Computed values

monoclinic rubidium molybdate, +2% uniaxial deformation along [100] / MACE-MPA-0 (machine-learned potential) / energy relative to the unstrained cell: 0.708 meV/atom / uniaxial stress, positive in tension: 0.504 GPa
ZrTiGe2 (R-3m) / LDA / density of states within about 0.2 eV of the Fermi level: 0.267 states/eV per atom / energy relative to the P-6m2 structure: 10.90 meV/atom
AlSi2C6 (C222), on the lattice of AlSi2O6 / PBEsol / density of states within about 0.2 eV of the Fermi level: 0.323 states/eV per atom
rock-salt ScSe (Fm-3m) / LDA / bulk modulus: 99 GPa
Cu2O (Pn-3m) / PBEsol (remark: doubtful) / transverse speed of sound in a polycrystal: 0.922 km/s / elastic Debye temperature: 135.2 K [measured: Debye temperature 188 K (cuprite, 298 K)]
WMoS3Se (P3m1), external pressure of 1 GPa / MACE-MPA-0+D3(BJ) (machine-learned potential) / volume: 18.1 Å³ per atom
Al3AsSb2 (P3m1) / PBEsol (remark: doubtful: the gap is so narrow that the bands may be crossed or inverted) / calculated smallest direct gap: 0.083 eV
Hg2SSe (P-4m2), +1% biaxial strain in the (001) plane, other dimensions held / PBEsol+D3 / energy relative to the unstrained cell: 2.548 meV/atom / mean in-plane stress, positive in tension: 1.538 GPa